Formula	System	Functional	Remark	Result
CH$_3$C(O)CHC(CH$_2$)O* dissociation to CH$_2$C(O)CHC(CH$_2$)O* + H* at the (100) surface of iridium	-	harmonic transition-state theory on RPBE//rev-vdW-DF2	-	log10 k$_{fwd}$ (s⁻¹) at 200 °C 7.2; log10 k$_{fwd}$ (s⁻¹) at 300 °C 8.2; log10 k$_{fwd}$ (s⁻¹) at 400 °C 9.0; log10(k$_{rev}$/s⁻¹) at 300 °C, per site at unit coverages 4.1
reaction Rh(EtCp)(cod)* + H* → Rh(cod)* + EtCpH* on Rh(111) precovered with 10.2 H per nm²	1.57 nm² cell, EtCpH: 1-ethylcyclopentadiene, cod: 1,5-cyclooctadiene	harmonic transition-state theory on rev-vdW-DF2	this method missed its lab check on clean surfaces' barriers; the barrier may be too high, as the path starts above the reactants' lowest state; the path may rise further; a lower path may have been missed; only an estimate, as no saddle converged; may be too fast, as any rise to the separated fragments isn't counted	base-10 logarithm of the per-site forward rate constant in s⁻¹ at 200 °C and unit coverages 0.0; base-10 logarithm of the per-site forward rate constant in s⁻¹ at 300 °C and unit coverages 2.3; base-10 logarithm of the per-site forward rate constant in s⁻¹ at 400 °C and unit coverages 3.9
the reaction AlI3* → AlI2* + I* on Al/Ni-terminated NiAl(110) precovered with 3.2 PF3 per nm²	0.94 nm² cell	harmonic transition-state theory on optB88-vdW//rev-vdW-DF2	the same calculation in rev-vdW-DF2 missed its lab check on clean surfaces' barriers; it may split as it lands; the saddle has no imaginary mode on a rigid slab; the layer rearranges into a higher form than its reference, and a lower one may exist; an earlier saddle may be higher; may be too fast, as any rise to the separated fragments isn't counted	log10 k$_{fwd}$ (s⁻¹) at 200 °C 11.5; log10 k$_{fwd}$ (s⁻¹) at 300 °C 11.6; log10 k$_{fwd}$ (s⁻¹) at 400 °C 11.7
reaction SiH$_3$N(C(CH$_3$)(NCH(CH$_3$)$_2$))(CH(CH$_3$)$_2$)* → SiH$_2$N(C(CH$_3$)(NCH(CH$_3$)$_2$))(CH(CH$_3$)$_2$)* + H* at the Ni/Si-terminated NiSi(010) surface, with lattice constants b < a < c	-	harmonic transition-state theory on rev-vdW-DF2	this method missed its lab check on barriers; a lower, chelated state may have been missed	log10 k$_{fwd}$ (s⁻¹) at 200 °C 13.0; log10 k$_{fwd}$ (s⁻¹) at 300 °C 13.0; log10 k$_{fwd}$ (s⁻¹) at 400 °C 13.0